{"compound": "dissociative electron attachment to gas-phase CdBr2 yielding CdBr⁻ + Br", "method": "B2GP-PLYP-D3(BJ)//ωB97X-D3(BJ)", "remark": "not checked against measurements", "thermochemical threshold at 0 K [eV]": 0.97}
{"compound": "gas-phase ion-pair formation e⁻ + ZrCl(OMe)2 → ZrCl(OMe)⁺ + OCH3⁻ + e⁻", "method": "PBE0-D3(BJ)//ωB97X-D3(BJ)", "remark": "not checked against measurements", "thermochemical threshold at 0 K [eV]": 10.09}
{"compound": "gas-phase ion-pair formation e⁻ + Ru(allyl)Br(CO)3 → Ru(allyl)(CO)3⁺ + Br⁻ + e⁻", "method": "r²SCAN-D4//ωB97X-D3(BJ)", "remark": "not checked against measurements", "thermochemical threshold at 0 K [eV]": 6.54}
{"compound": "the gas-phase dissociative ionization e⁻ + c-Si5H10 → H9Si5 (SMILES [SiH]1[SiH2][SiH2][SiH2][SiH2]1) + H⁺ + 2 e⁻", "system": "parent molecule: cyclopentasilane", "method": "PBE0-D3(BJ)//ωB97X-D3(BJ)", "remark": "not checked against measurements", "thermochemical threshold at 0 K [eV]": 17.09}
{"compound": "the gas-phase ion-pair formation e⁻ + ZnMeI → ZnI⁻ + CH3⁺ + e⁻", "method": "B2GP-PLYP-D3(BJ)//ωB97X-D3(BJ)", "remark": "not checked against measurements", "thermochemical threshold at 0 K [eV]": 10.48}
{"compound": "the gas-phase dissociative ionization e⁻ + W(O)Me2 → W(O)Me + CH3⁺ + 2 e⁻", "method": "B2GP-PLYP-D3(BJ)//ωB97X-D3(BJ)", "remark": "not checked against measurements; a ground state's spin is unsure", "thermochemical threshold at 0 K [eV]": 13.06}
{"compound": "reaction SeO2(OH)2(g) + e⁻ → SeO2(OH)(g) + OH⁺(g) + 2e⁻", "method": "PBE0-D3(BJ)//ωB97X-D3(BJ)", "remark": "not checked against measurements", "thermochemical threshold at 0 K [eV]": 15.64}
{"compound": "gas-phase ion-pair formation e⁻ + GaH2(OtBu) → GaH(OtBu)⁺ + H⁻ + e⁻", "method": "ωB97M-V//ωB97X-D3(BJ)", "remark": "not checked against measurements", "thermochemical threshold at 0 K [eV]": 9.25}
{"compound": "the gas-phase ion-pair formation e⁻ + GaH2Cl → GaHCl⁺ + H⁻ + e⁻", "method": "PBE0-D3(BJ)//ωB97X-D3(BJ)", "remark": "not checked against measurements", "thermochemical threshold at 0 K [eV]": 10.16}
{"compound": "gas-phase dissociative ionization e⁻ + SiMe(NC4H8) → Si(NC4H8) + CH3⁺ + 2 e⁻", "system": "ligand: pyrrolidino", "method": "ωB97M-V//ωB97X-D3(BJ)", "remark": "not checked against measurements", "thermochemical threshold at 0 K [eV]": 12.91}
{"compound": "the gas-phase ion-pair formation e⁻ + AsClBr → AsCl⁺ + Br⁻ + e⁻", "method": "r²SCAN-D4//ωB97X-D3(BJ)", "remark": "not checked against measurements", "thermochemical threshold at 0 K [eV]": 8.46}
{"compound": "the gas-phase dissociative ionization e⁻ + Be(OH)2 → Be(OH)⁺ + OH + 2 e⁻", "method": "PBE0-D3(BJ)//ωB97X-D3(BJ)", "remark": "not checked against measurements", "thermochemical threshold at 0 K [eV]": 14.01}
{"compound": "the gas-phase dissociative electron attachment e⁻ + BCl2(OH2) → BCl(OH2) + Cl⁻", "method": "B2GP-PLYP-D3(BJ)//ωB97X-D3(BJ)", "remark": "not checked against measurements; a ligand is only loosely held, with no true bond", "thermochemical threshold at 0 K [eV]": 0.17}
{"compound": "gas-phase dissociative ionization e⁻ + BMeBr → BBr⁺ + CH3 + 2 e⁻", "method": "CCSD(T)//ωB97X-D3(BJ)", "remark": "not checked against measurements", "thermochemical threshold at 0 K [eV]": 12.42}
{"compound": "electron-induced dipolar dissociation of gaseous CFCl2I into Cl⁻ and CFClI⁺", "method": "CCSD(T)//ωB97X-D3(BJ)", "remark": "not checked against measurements", "thermochemical threshold at 0 K [eV]": 7.50}
{"compound": "the gas-phase dissociative electron attachment e⁻ + GaMe2(StBu) → GaMe2 + StBu⁻", "method": "ωB97M-V//ωB97X-D3(BJ)", "remark": "not checked against measurements", "thermochemical threshold at 0 K [eV]": 1.56}